Calculated properties

Ba2 O6 Pt1 Ti1(210) [Fm-3m, No. 225] / DFT (r2SCAN) / surface formation energy: 1.37 J/m^2
AuTaS2 [P-6m2], (0001) surface / DFT-PBE / surface formation energy: 0.73 J/m^2
Cu1 Ru2 Sn3 Ta3(021) [Cc, No. 9] / DFT (r2SCAN) (remark: may be polar) / surface formation energy: 2.00 J/m^2
cubic perovskite KPaO3(110) / r2SCAN+rVV10 / surface formation energy: 1.21 J/m^2
Au3 Sc2(112) [I4/mmm, No. 139] / DFT (r2SCAN) / surface formation energy: 1.33 J/m^2
α-thorium dicarbide(10-1) [C2/c, No. 15] / r2SCAN+rVV10 / surface formation energy: 1.25 J/m^2
tetragonal yttrium dicarbide(110) / DFT-PBE / surface formation energy: 0.64 J/m^2
Ga4 Ir5 Sn2(001) [P4/mmm, No. 123] / DFT (r2SCAN) / surface formation energy: 0.04 J/m^2
Hf1 O4 Pb1(110) [P2/c, No. 13] / r2SCAN+rVV10 / surface formation energy: 1.43 J/m^2
Ba2Ru3ZnP4 [P42/mcm], (001) surface / r2SCAN+rVV10 / surface formation energy: 0.91 J/m^2
Au5 Rb1(11-21) [P6/mmm, No. 191] / DFT (r2SCAN) / surface formation energy: 0.68 J/m^2
Ca1 P1 Ru1(001) [P4/nmm, No. 129] / r2SCAN+rVV10 / surface formation energy: 0.56 J/m^2
Ac1 Ca1 Ni4(0001) [P6/mmm, No. 191] / DFT (r2SCAN) / surface formation energy: 1.25 J/m^2
Cs2Cu4O3 [C2/m], (001) surface / r2SCAN+rVV10 / surface formation energy: 0.22 J/m^2
Co1 La2(110) [Pnnm, No. 58], spin-restricted / DFT-PBE / surface formation energy: 0.65 J/m^2
Ca2 Pb3 Y3(0001) [P6_3/mcm, No. 193], alternative slab cut / DFT-PBE / surface formation energy: 0.73 J/m^2
Pt2 Zn1 Zr1(111) [Fm-3m, No. 225] / DFT (r2SCAN) / surface formation energy: 1.50 J/m^2
fluorite-type lead(IV) oxide(331) / DFT-PBE / surface formation energy: 0.26 J/m^2
Ac1 Ba1 Tl2(110) [Fm-3m, No. 225] / r2SCAN+rVV10 / surface formation energy: 0.64 J/m^2
Ge2 Pt1 Sn1 Th2(103) [Imm2, No. 44] / r2SCAN+rVV10 / surface formation energy: 1.14 J/m^2
Bi1 Pa3(100) [I4/mmm, No. 139] / r2SCAN+rVV10 / surface formation energy: 1.59 J/m^2
Si4 Ta3 Zr2(001) [P2_1/c, No. 14] / r2SCAN+rVV10 / surface formation energy: 2.81 J/m^2
Ti2Hg2O [P-3m1], (0001) surface / DFT (r2SCAN) / surface formation energy: 0.87 J/m^2
α-polonium(310) / r2SCAN+rVV10 / surface formation energy: 0.39 J/m^2